| Crystal | Symmetry | Case | Theory | Remark | Result |
|---|---|---|---|---|---|
| TiRu2Pt2Al3 | P4mm | (110) surface, 6.5 Å film | HSE | doubtful: it includes the strain energy of another functional's geometry | surface energy 1.93 J m-2 |
| CaCu4In8 | C2/m, monoclinic | neutral vacant In site (VIn) (site 4 of 4), 26-atom cell, chemical potentials of the pure elements | HSE | doubtful: it includes the strain energy of another functional's geometry | E_f -0.06 eV |
| MnCo4Al5 | P4/mmm, tetragonal | (110)-oriented surface, 4.0 Å thick film | HISS | doubtful: it includes the strain energy of another functional's geometry | surface energy 1.40 J m-2 |
| ordered Sc0.25In0.25Al0.5N | P3m1, trigonal | neutral vacant In site (VIn), 32 atoms per supercell | r²SCAN | - | total spin moment ms of the cell 3.001 μB |
| Hf3Zr6N | Cmc21, orthorhombic | substitutional C impurity at the N site (CN), site fraction 1/4 | rev-vdW-DF2 | doubtful: it includes the strain energy of another functional's geometry | energy of substitution 2.47 eV |
| YGa3 | R-3m, rhombohedral | - | r²SCAN | - | electronic density of states near the Fermi level (within about 0.4 eV) 0.319 states/eV per atom |
| Cs2WO2F4 | C2/m, monoclinic | (010)-oriented surface, 9.2 Å thick film | r2SCAN+rVV10 | doubtful: it includes the strain energy of another functional's geometry | surface energy 0.31 J m-2 |
| ScInTe3 | Cc | Mn substituting for Sc, 1 in 6 | r²SCAN | doubtful: it includes the strain energy of another functional's geometry | energy of substitution 2.86 eV |